HLE17 run on CuCrO4 (Cmcm, No. 63), ε_[100] = +1.6%, uniaxial finished: total magnetic moment per atom = 0.17 μB/atom
rev-vdW-DF2 run on Fe8S4TeSe3 (I4mm), +3.6% uniaxial strain along [100], other dimensions held finished: density of states N(E) averaged over approximately E_F ± 0.4 eV = 0.780 states/eV per atom, strain-induced change in total energy = 7.884 meV atom⁻¹, σ_uniaxial (tensile > 0) = 4.369 GPa
DFT-LDA run on Hf2V2CN3 (Cmmm, No. 65) finished: density of states N(E) averaged over approximately E_F ± 0.2 eV = 0.515 states/eV per atom
PET-MAD-S 1.6 (machine-learned potential) run on YNaGe2S4 (P2/m, No. 10) (remark: without LO-TO splitting) finished: highest phonon wavenumber at q = 0 (without LO–TO splitting) = 290 cm-1
GGA-PBEsol run on Li2AlGaSSe3 (P1, No. 1) finished: m_e* = 0.28 m_e
r²SCAN0 run on NaHoO2 (R-3m, No. 166) finished: maximum site-projected spin moment = 3.937 μ_B
r²SCAN run on NiCuAl (Imma), at 6 GPa finished: a-axis length = 4.545 Å, unit-cell edge length b = 4.773 Å, lattice constant c = 6.561 Å, density = 6.963 g/cm³, mean distance to the closest neighbouring atom = 2.433 Å, shortest bond length from Ni to its first coordination sphere = 2.325 Å
HSE run on Ag7Mg (Fmmm, No. 69) (remark: without LO-TO splitting) finished: highest phonon wavenumber at q = 0 (without LO–TO splitting) = 208 cm-1
r²SCAN run on ordered Cd0.8Hg0.2O (C2/m, No. 12) finished: ΔH_f = -1.06 eV per atom
PET-OMat-S (machine-learned potential) run on CaTiIrAl (F-43m, No. 216) finished: longitudinal sound speed in the polycrystalline material = 4.696 km/s, shear sound speed (polycrystalline) = 2.181 km/s, Debye temperature from elastic constants = 284.2 K
DFT-LDA run on RbInAsH (P63mc, No. 186) (remark: doubtful: it includes the strain energy of another functional's geometry) finished: ΔH_f = -0.36 eV per atom
r²SCAN+D4 run on In2Al4P3Bi3 (P3m1, No. 156) (remark: doubtful: it includes the strain energy of another functional's geometry) finished: ΔH_f = -0.18 eV per atom
r²SCAN+D3(BJ) run on HgN3 (P21/c, No. 14), pressure: 0.5 GPa finished: cell volume per atom = 15.8 Å³/atom
HSE run on Cd2Ga2O5 (R3m) finished: cell volume per atom = 12.6 Å³/atom
GGA-PBEsol run on Ca2YRuO6 (C2/m, No. 12) (remark: not the ground state) finished: maximum site-projected spin moment = 1.950 μ_B
DFT-LDA run on Cu7Sb (Fm-3m, No. 225) finished: density of states N(E) averaged over approximately E_F ± 0.2 eV = 0.347 states/eV per atom